{"formula": "niobium", "case": "gallium–vacancy pair moving on the niobium sublattice, path: the lowest for long-range travel", "xc": "PBEsol", "remark": "this method makes the host too soft in shear; an unconfirmed saddle; this method missed its lab check", "dE_m/dε for in-plane biaxial strain, (110) plane (ε > 0 in tension, min. over orientations) [meV/%]": -42, "biaxial strain sensitivity of the activation energy for migration, (110) plane, tension positive, signed maximum over orientations [meV/%]": 22, "strain derivative of the migration barrier for uniaxial stress along [100] (tensile strain positive) [meV/%]": -6}